Simulation summary

LiIrSb (space group P4/nmm)
functional: r2SCAN
enthalpy of formation: -0.5 eV/atom

Be4Si2O7(OH)2 (space group Cmc21)
functional: r2SCAN
electron effective mass along c: 0.52 m_e
electron effective mass along the a axis: 0.54 m_e
me* along b: 0.54 m_e